{"compound": "amorphous Ga2O3", "system": "Ga atom (bonded to 5 O; 3.23 Å from the defect) at an O vacancy with one H 3.0 Å away (charge -1; as H on metal; the missing O was bonded to 3 Ga; the metals nearest to the vacant site are Ga at 1.0 Å, Ga at 1.8 Å, Ga at 2.5 Å, Ga at 3.0 Å and Ga at 3.2 Å)", "method": "LAK on r2SCAN geometries", "remark": "such values missed their lab check; a learned potential made the glass; metals trap two of the electrons; includes a lasting rearrangement of the glass", "C_Q(⁷¹Ga) [MHz]": -12.9}
{"compound": "a-Ga-Zn-O (cation ratio Ga:Zn = 5:1)", "system": "Ga atom (bonded to 4 O; 2.34 Å from the defect) at interstitial H (charge -1; as a hydroxyl; nearest metals Ga at 2.3 Å, Ga at 2.4 Å, Ga at 2.6 Å, Zn at 2.7 Å and Ga at 3.1 Å)", "method": "r2SCAN meta-GGA", "remark": "such values missed their lab check; a learned potential made the glass; metals trap two of the electrons", "C_Q(⁷¹Ga) [MHz]": 16.9, "quadrupolar asymmetry parameter η_Q": 0.48}